DFT results

Within r2SCAN, Sc3RhIr2 (P-3m1, #164) is found to have an average Bader volume per Sc atom of 9.6 Å^3, an average Bader volume per Rh atom of 21.4 Å^3 and an average Bader volume per Ir atom of 24.6 Å^3. Ca(SCN)2·4H2O (P3_221, #154) was studied in r²SCAN+rVV10, where its elastic stiffness constant C11 equals 36.5 GPa, its elastic stiffness constant C12 equals 23.1 GPa, its elastic stiffness constant C13 equals 16.4 GPa, its elastic stiffness constant C33 equals 35.7 GPa, its elastic stiffness constant C44 equals 14.1 GPa and its elastic stiffness constant C14 equals -0.6 GPa. Within r2SCAN, Cr2MnZn (P4mm) is found to have a volume of 14.1 Å³/atom. CsPb2PdBr8 (P-1, #2) was studied in r²SCAN+rVV10, where its separation of the two highest valence bands in the VBM spin channel equals 0.32 eV. Within r2SCAN, Ca2Ni3Sn2 (Pmma, #51) is found to have an imaginary dielectric function ε2 (interband only) at 3 eV of 6.5 and an imaginary dielectric function ε2 (interband only) at 5 eV of 5.4. Mg4RhBi (C2/c, #15) was studied in r2SCAN, where its principal EFG component Vzz at the Rh site equals -17.0 ×10²¹ V/m², its EFG asymmetry parameter η at the Rh site equals 0.13, its principal EFG component Vzz at the Bi site equals 7.61 ×10²¹ V/m², its EFG asymmetry parameter η at the Bi site equals 0.35, its magnitude of CQ(Bi) equals 77.7 MHz and its highest-frequency Bi NQR line equals 12.8 MHz. CaRh2Al9 (P6/mmm) was studied in r2SCAN, where its volume equals 18.4 Å³/atom. Sc3ZrAl8 (R3m) was studied in r2SCAN, where its ρλ along the worst axis equals 33.5 ×10⁻¹⁶ Ω m².